{"compound": "BaCaRu2O8", "space_group": "R-3, #148", "method": "DFT (r2SCAN)", "elastic constant (C15) [GPa]": -0.1}
{"compound": "Ba2Cd2As3", "space_group": "C2/m", "method": "r2SCAN+rVV10 shifted to the HSE06 gap", "refractive index at 589 nm (at 63° from a)": 3.56, "refractive index at 589 nm (along b)": 3.87, "refractive index at 589 nm (at 27° from c)": 3.95}